Computed values

r2SCAN+rVV10 predicts that the reaction Ru(dmbd)(CO)3 → Ru(dmbd)(CO)2* + CO (Ru(dmbd)(CO)3 = tricarbonyl(2,3-dimethylbutadiene)ruthenium) on methylated amorphous SiO2 (a model of SiOCH), with 2.8 Si-CH3 and 1.4 OH per nm² (1.45 nm² cell) (remark: one patch of a glass that a learned potential made; the slab may have a lower form) has a Bader charge of the reacting O atom at the transition state of -1.47 e, a Bader charge of the reacting Ru atom at the transition state of 0.85 e and a Bader charge of the reacting C atom at the transition state of 1.03 e.
r2SCAN+rVV10 predicts that the reaction O-H* + O-Hf(NMe2)3* → (O)2Hf(NMe2)2* + HNMe2 (later ligand exchange; following O-H* + Hf(NMe2)4 → O-Hf(NMe2)3* + HNMe2; the grafted Hf is bonded to two O and one OH of the surface) on hydroxylated (001) surface of monoclinic HfO2, bearing 7.6 bridging OH groups per square nanometre (1.06 nm² surface cell) has a Bader charge of the reacting O atom at the transition state of -1.35 e, a Bader charge of the reacting H atom at the transition state of 0.59 e and a Bader charge of the reacting N atom at the transition state of -1.25 e.